Calculated properties

A Si dopant on a Zr site (Si$_{Zr}$) in monoclinic ZrO$_2$ (P2$_1$/c) (net spin 1 μB at charge +1 and 0 μB at charge 0, in a metastable form at charge 0) was studied in HISS (remark: it has rearranged away from the named sites; the host also self-traps holes; such barriers missed their lab check, and real ones can be far lower), where its Marcus hole-capture barrier, q = 0 equals 0.00 eV.
Within LAK on r2SCAN geometries, an In atom (neighbours O at 2.11, 2.12, 2.12, 2.22 and 2.24 Å; nearest metal Ga at 3.35 Å; 4.34 Å from the defect) at an O vacancy (charge +1; the missing O was bonded to 1 In, 1 Ga and 2 Zn; nearest metals In at 1.9 Å, Zn at 2.3 Å, Zn at 2.4 Å, Ga at 2.7 Å and Zn at 3.6 Å) in low-density a-InGaZnO$_4$ (ρ = 5.24 g/cm³) (remark: not checked against measurements; a learned potential made the glass; the isotropic part lacks core polarization; this form is never the stable one in HSE06) is found to have an isotropic hyperfine interaction with the indium-115 nucleus of 56.1 MHz, a weakest principal hyperfine coupling to the indium-115 nucleus of 55.6 MHz, a ¹¹⁵In HFCC (intermediate-magnitude principal component) of 55.9 MHz and a largest-magnitude principal value of the ¹¹⁵In hyperfine tensor of 56.7 MHz.
The reaction N2H4(g) → N2H3* + H* (dissociative adsorption; N2H3 goes to the Al atom and H to the N atom) at two bonded surface atoms (bare Al and bare N) on adsorbate-free AlN(10$\bar{1}$0) (1.23 nm² cell) was studied in r2SCAN+rVV10, where its Bader net atomic charge on the reacting Al atom, transition state equals 2.50 e and its Bader net atomic charge on the reacting H atom, transition state equals 0.49 e.
A Zr dopant on a Si site (Zr$_{Si}$) in CoSi$_2$ (Fm$\bar{3}$m) was studied in RPBE + defect scattering theory (remark: not checked against measurements), where its specific residual resistivity (dilute limit) equals 14.7 μΩ cm per at.%.
polar orthorhombic (Pca21) HfO2 with Sr on 3.12% of the cation sites and compensating vacancies on 1.56% of the O sites ((111) film at +1% biaxial strain, one quasi-random Hf31SrO63 cell, uniform polarization reversal with oxygen crossing the cation planes, through Pbcm) was studied in DFT (PBEsol) (remark: not checked against measurements), where its barrier height for polarization switching equals 164.0 meV per formula unit, its ΔE(reversed − initial), same dopant site occupancy equals -0.2 meV per formula unit and its half the switched polarization along c equals 67.1 μC/cm².
Within PBEsol on rescaled r2SCAN geometries, a free-standing (110) slab, 0.67 nm thick, of W (Im$\bar{3}$m) (3 atomic layers, with 7 H atoms/nm² adsorbed in an ordered layer on the top face, 300 K, current along [001]) (remark: not checked against measurements) is found to have a ballistic conductance per unit width at E − E$_F$ = -0.2 eV of 11.6 G₀/nm, a ballistic conductance per unit width at E − E$_F$ = -0.1 eV of 10.6 G₀/nm, a ballistic conductance per unit width at E − E$_F$ = +0.1 eV of 9.67 G₀/nm and a ballistic conductance per unit width at E − E$_F$ = +0.2 eV of 10.3 G₀/nm.
HfO2 (P21/c) (baddeleyite structure, axes a < b < c, β = 100°, in tension along [10-1], other stresses relaxed) was studied in HSE06 on r2SCAN geometries (remark: on a coarse k-mesh that may miss the band edges), where its E$_g$ at the highest stress reached with r2SCAN equals 5.53 eV.
The reaction InCH3(g) + H* → InH(CH3)* (insertion in a surface bond) at a surface P atom on H-covered, 2×2-reconstructed InP(001) surface (one H on each dimer, 1.39 nm² cell) was studied in r2SCAN+rVV10, where its change in activation energy on including ZPE, with the adsorbed state as the initial state equals -0.08 eV, its ZPE(TS) − ZPE(separated reactants) equals -0.05 eV, its ΔE$_{ZPE}$ of adsorption, prior to reaction equals 0.03 eV and its change in zero-point energy from the separated reactants to the product equals 0.01 eV.